SCAN+rVV10 run on BaRhIn2, (001) slab, about 8 Å thick, with aluminum in place of the outermost indium finished: mean density of states in a window of roughly ±0.2 eV centred on EF = 0.284 states/eV per atom
optB88-vdW run on BaPd2Sb2, (100) slab, about 7 Å thick, with copper in place of the outermost palladium (remark: doubtful) finished: mean density of states in a window of roughly ±0.2 eV centred on EF = 0.488 states/eV per atom
HSE12 run on AgCu3 [P4/mmm] finished: mean density of states in a window of roughly ±0.2 eV centred on EF = 0.215 states/eV per atom
DFT-PBEsol run on Pd8Al, (001) slab, about 8 Å thick, with silicon in place of the outermost aluminum finished: mean density of states in a window of roughly ±0.2 eV centred on EF = 1.216 states/eV per atom